Formula, Space group, Case, Functional, Result
MnPt₅, Cmmm, -, PBEsol, cell volume per atom 14.7 Å³ per atom
Ti3PbB, Pm-3m, on the lattice of Ti3GaB, r2SCAN, mean distance to the closest neighbouring atom 2.292 angstrom; average distance from the Pb site to its 12 nearest neighbors 2.993 angstrom